DFT-HSE06 gives the (C_i + C_i) complex in silicon (Si) (charge -1, spin 1/2, about Cs symmetry, nucleus: Si with 1 C at 1.79 Å and 3 Si at 2.33 to 2.38 Å, 1.79 Å from the atom with the most spin) (remark: the isotropic part lacks core polarization) a weakest principal silicon-29 hyperfine coupling of 31.4 MHz, a ²⁹Si A-tensor principal component of second-largest magnitude of 31.9 MHz and a ²⁹Si principal hyperfine coupling constant of largest magnitude of 33.9 MHz.